First-principles data

Crystal & System & Theory & Remark & Result \\
\hline
unsupported 2-cation-layer (001) slab cleaved from ferroelectric o-Hf₀.₅Zr₀.₅O₂ (Pca21) & c as the polar axis, Hf layers alternating with Zr layers, 26 Å² surface cell with 2 H₂O added to each side and 1 H⁺ removed from the positive side and placed on the negative side & HSE06 on r2SCAN+rVV10 geometries & not checked against measurements; sensitive to the arrangement of H; the k-mesh can miss a band edge & ionisation energy (polarization's positive face) 6.81 eV; ionisation energy (polarization's negative face) 6.95 eV; electron affinity (polarization's positive face) 0.92 eV; electron affinity (polarization's negative face) 1.06 eV; computed band gap (counting any surface states) 5.89 eV \\
a free-standing (011) film of 6 cation layers cut from monoclinic (P21/c) ZrO2 & bare & one-shot HSE06 on r2SCAN+rVV10 orbitals and geometries & not checked against measurements; the k-mesh can miss a band edge & ionisation energy (mean of both faces) 7.04 eV; electron affinity (mean of both faces) 1.66 eV; computed band gap (counting any surface states) 5.38 eV \\
unsupported 8-cation-layer (011) slab cleaved from ferroelectric o-HfO₂ (Pca21) & polar direction c, 3 O → 2 N exchanges at a density of 1 per 37 Å² on each side & r2SCAN+rVV10 & the same calculation in HSE06 missed its lab check; the k-mesh can miss a band edge & ionisation energy (from the bulk band edge, polarization's positive face) 5.82 eV; ionisation energy (from the bulk band edge, polarization's negative face) 6.98 eV \\